| Formula | Space group | Case | Functional | Remark | Maximum zone-center phonon frequency (no LO-TO splitting) [1/cm] |
|---|---|---|---|---|---|
| Sn2CGe | P-4m2 | at a pressure of 1.5 GPa | DFT (LDA) | without LO-TO splitting | 501 |
| AlNbO4 | Pbcn | +1.2% equibiaxial strain in (001) | DFT-PBEsol | without LO-TO splitting | 825 |
| ordered In0.5Al0.5Te | R-3m | - | SevenNet-l3i5 (machine-learned potential) | without LO-TO splitting | 215 |
| BiSbSe3 | - | nanosheet, ε_biax = +4% in plane | PBE+D3(BJ) | without LO-TO splitting | 180 |
| ordered TiTa0.5Nb0.5Se4 | C2/m | - | SevenNet-0 (machine-learned potential) | without LO-TO splitting | 274 |
| Hf2AgCd | P4mm | +1.5% equibiaxial strain in (001) | PET-OMAD-S (machine-learned potential) | without LO-TO splitting | 156 |
| GeTe | - | nanosheet | MACE-MPA-0 (machine-learned potential) | doubtful: it relaxed to a cell whose proportions differ from the given one's by over 8%; without LO-TO splitting | 192 |
| LiBTe2 | R3m | - | DFT-PBEsol | without LO-TO splitting | 597 |
| cristobalite-type BAsO4 | I-4 | +2% biaxial strain in the (110) plane | DFT-PBEsol | without LO-TO splitting | 940 |
| ordered Cd0.5Hg0.5S0.75Te0.25 | P3m1 | - | MACE-MPA-0 (machine-learned potential) | without LO-TO splitting | 256 |
| PbSe | - | nanosheet, uniaxial ΔL/L0 = +0.5% along the in-plane direction orthogonal to a shortest lattice vector | DFT-r2SCAN | without LO-TO splitting | 179 |
| HfMoN2 | P-3m1 | - | DFT (LDA) | without LO-TO splitting | 600 |
| ordered Mg0.75Zn0.25S | Pm-3m | -0.75% equibiaxial strain in (001) | DFT-PBEsol | without LO-TO splitting | 330 |
| K3Au3Sb2 | R-3m | +1.5% uniaxial deformation along [0001], cell otherwise fixed | PET-OMat-S (machine-learned potential) | without LO-TO splitting | 178 |
| ordered Sn0.5Ge0.5O2 | P2/c | -1.2% equibiaxial strain in (100) | DFT-PBEsol | without LO-TO splitting | 768 |
| ordered Ga0.5Al0.5P | P-4m2 | - | DFT-r2SCAN | without LO-TO splitting | 437 |